DFT results

Compound; System; Functional; Remark; Result
Si substituting for Ga near the interface of Al₂O₃ on GaN(0001); 0.9 Å inside GaN from interface 1, Al₂O₃/GaN on the (0001) Ga face; HSE; "one site in one model; shallow levels aren't counted"; stable charge across the gap of GaN 1 e
amorphous Ni₅₀Ta₅₀ with one Ni atom replaced by Ge; sample mean, one value per site; r²SCAN; a learned potential made the glass; "Bader charge of Ge -0.69 e; Bader volume of Ge 15.6 Å³; magnetic moment of Ge 0 μB; distance from Ge to its nearest atom 2.31 Å"
F/Si(100) at a coverage of 13.5 atoms/nm² (starting from the clean p(2×2) buckled-dimer surface); one impact of a neutral 25 eV He atom, normal incidence, impact parameters 0.72 Å to F (1.0 Å above the surface) and 1.81 Å to Si (0.2 Å below), slab at 0 K, depth measured from the topmost host atom, positive inward; r2SCAN molecular dynamics; one trajectory, not a mean; "kinetic energy of the slab (at 0.4 fs) 0.00 eV; kinetic energy of the slab (at 2.2 fs) 0.00 eV; kinetic energy of the slab (at 4.1 fs) 0.00 eV; kinetic energy of the slab (at 6 fs) 0.17 eV; kinetic energy of the slab (at 8.6 fs) 2.42 eV; kinetic energy of the slab (at 10.8 fs) 2.72 eV"
zinc-blende GaAs; Ga_As-Te_As pair, lowest-energy structure taken separately for each charge; HSE; -; "relaxation volume (charge 0) 17.8 Å³; slope of the formation energy with tensile biaxial strain in the (001) plane (charge 0, minimum over orientations) -100 meV/%; slope of the formation energy with tensile biaxial strain in the (001) plane (charge 0, maximum over orientations) -75 meV/%; slope of the formation energy with tensile strain under uniaxial stress along [110] (charge 0, minimum over orientations) -64 meV/%; slope of the formation energy with tensile strain under uniaxial stress along [110] (charge 0, maximum over orientations) -10 meV/%"